- 1st TS of Al-N scission in AlN wet etching (etchant H<sub>3</sub>PO<sub>4</sub>, water solvent, cluster model Al(OH)<sub>2</sub>(H<sub>2</sub>O)-NH<sub>2</sub>), 3 further explicit waters, etchant at 1 mol/L, a path on which the metal first binds the new group; at this point: Al-O forms: B3LYP-D4/C-PCM Al-N bond distance (bond to the leaving group) 1.956 Å, absolute value of the imaginary frequency 93 cm-1, bond-forming Al–O distance 2.772 Å, angle between the forming bond and the leaving-group bond 176 degrees